- Cr5Fe3Mn3Si5 (R3m, #160): r²SCAN (remark: doubtful) net spin moment 1.05 μB per atom
- Hf2O8VZr (P-42m, #111): r²SCAN net spin moment 0.08 μB per atom
- Y2CoCrO6 (R-3): PBEsol net spin moment 0.30 μB per atom
- Se10Sn4V (P-3m1, #164): HSEsol net spin moment 0.09 μB per atom
- FeIn5Yb (P4/mmm, #123): r²SCAN+SOC (remark: not the ground state; 4f moments left out) net spin moment 0.33 μB per atom
- M-GdNbO4, +1% [010] uniaxial strain: HSE06 net spin moment 1.17 μB per atom
- PdRu6Sn4 (P3m1, #156), at p = 6 GPa: vdW-DF2 net spin moment 0.21 μB per atom
- FeHf2Ga2 (P4/mbm): PBEsol net spin moment 0.23 μB per atom
- Fe3Ni4Ta2 (C2/m, #12): PBEsol net spin moment 0.68 μB per atom
- Al3PtTi2 (P63/mmc, #194): GAM net spin moment 0.00 μB per atom
- NpP (P-6m2): PBEsol net spin moment 1.94 μB per atom
- CGaMnTa (P-6m2, #187): r²SCAN net spin moment 0.76 μB per atom
- PtS6TiV (Cm, #8), -2% (010) biaxial strain: r²SCAN+rVV10 net spin moment 0.11 μB per atom
- ReS3SeW (P3m1, #156): LAK net spin moment 0.17 μB per atom
- BaCo3O6Sr2 (C2, #5): HSE06 net spin moment 0.75 μB per atom
- W3Co3Pt2 (Pmm2): r²SCAN-L net spin moment 0.59 μB per atom
- Ir3Ni (R-3m, #166): TM net spin moment 0.09 μB per atom
- MnCu2 (Pnma): r²SCAN net spin moment 0.00 μB per atom
- Co3Hf2Ni4 (C2/m, #12), -0.8% (010) biaxial strain: PBEsol net spin moment 0.29 μB per atom
- DyAgSe2 (R-3m): HSE06 net spin moment 1.25 μB per atom
- CoCu3 (Cmcm, #63), 90° spiral magnetic order: r²SCAN net spin moment 0.00 μB per atom
- CrAs2 (Pnnm), spins up-up-down-down: r²SCAN net spin moment 0.00 μB per atom
- Al2FeV (I4/mmm, #139): TASK net spin moment 1.02 μB per atom
- Co6Fe5In (Immm, #71), -1.6% (001) biaxial strain: r²SCAN net spin moment 2.08 μB per atom
- CoFeIr2 (Pmmn, #59), +2% (001) biaxial strain: LDA net spin moment 0.58 μB per atom
- CFe2 (I4/mcm, #140), at p = 8 GPa: r²SCAN net spin moment 1.48 μB per atom [experiment: CFe2 (ε) at ambient pressure: saturation moment per atom 1.15 μB]
- CCoSc (P42/mmc, #131), (001)-layered antiferromagnetic order: PBEsol (remark: doubtful) net spin moment 0.00 μB per atom
- Cu3Ti2 (I4/mmm, #139), -0.5% (001) biaxial strain: PBEsol net spin moment 0.15 μB per atom
- Cd3FeIr4 (P4/mmm, #123): r²SCAN net spin moment 0.56 μB per atom
- WV3O8 (Cmmm), -1% biaxial strain in the (001) plane: PBEsol net spin moment 0.39 μB per atom
- Ce3La3MgSn (P-4m2, #115): rMS-RPBEl net spin moment 0.53 μB per atom
- Al3Co4GaHg4Rh4 (P-43m, #215): SCAN+rVV10 net spin moment 0.38 μB per atom